Simulation summary

Q: What does PET-OMat-S (machine-learned potential) give for Cd<sub>2</sub>SeO [P-4m2, no. 115] (remark: doubtful: the cell and its end members may not have kept one structure)?
A: The formation energy referenced to the F-43m phases of CdSe and CdO is 91.74 meV atom⁻¹.